Computed values

Task: estimate the B3LYP-D4/C-PCM result for the transition state in the aqueous oxidation of the Si-Si bond of SiH3-SiH3 (a cluster model of silicon) by Cl2 (3 further explicit waters, etchant at 1 mol/L, one-step oxidation; at this point: Si-O forms, Si-Cl forms, Si-Si breaks, Cl-Cl breaks and 2 H transfers).
Answer: internuclear distance of the scissile Si–Si bond to the leaving group 2.491 Å, magnitude of the imaginary wavenumber 227 cm^-1, forming Si–O bond distance 2.556 Å and attack angle relative to the bond to the leaving group 165 degrees

Q: What does rev-vdW-DF2 give for WO(ads) on Si-terminated t-WSi₂(112) (O precoverage = 12.1 nm⁻²) (lateral cell area: 1.24 nm²) (remark: this method missed its lab check on clean surfaces; the surface itself rearranges; the layer rearranges into a higher form than its reference, and a lower one may exist; may include a further rebuilding of the surface)?
A: The E_f [reference phases: W(s), H₂O(g), H₂(g)] is 1.79 eV and the ΔE_ads relative to the clean surface (positive = weaker adsorption) is 2.20 eV.

Task: estimate the optB88-vdW//rev-vdW-DF2 result for the elementary step SiH₃Cl* → SiH₃* + Cl* on CoSi₂(111) (Si termination) with 1,4-diisopropyl-1,4-diazabutadiene pre-adsorbed at 0.7 per nm² (1.49 nm² cell, iPr-dad: 1,4-diisopropyl-1,4-diazabutadiene) (remark: the same calculation in rev-vdW-DF2 missed its lab check on clean surfaces' barriers; the clean surface's cell may differ in width; it binds differently on the clean surface).
Answer: difference in gas-referenced transition-state energy between the covered and clean surfaces (covered − clean) -0.06 eV

Task: estimate the DD-RSH-CAM result for the Ni interstitial (Niᵢ) in ordered AlSb₀.₁₂₅As₀.₈₇₅ (space group F-43m) (ordered phase of the alloy) (remark: this charge state isn't settled).
Answer: minimum Ni–Al interatomic distance in charge state +2 2.68 Å and minimum Ni–As interatomic distance in charge state +1 2.39 Å